Calculated properties

rhombohedral Cs4ZnSb2 (R-3m, no. 166) by GGA-PBEsol → hole mass (harmonic mean over directions) 1.100 m_e, shear modulus (Hill average) 4.69 GPa, Young's modulus (Hill average) 12.34 GPa, elastic constant C11 18.36 GPa, elastic constant C12 7.76 GPa
tetragonal Ni2PdIn (P4/mmm, no. 123) by SevenNet-l3i5 (machine-learned potential) → volume 14.4 Å³ per atom
trigonal AlSnSe3 (P-31m, no. 162) by r²SCAN+D3(BJ) → energy of formation -0.57 eV per atom
Hf2Nb2Ga (I4/mmm) by r²SCAN+SOC → volume 18.8 Å³ per atom